When RbNa2AgO2 (No. 139) is calculated with GGA-PBEsol, the compression modulus is 40 GPa.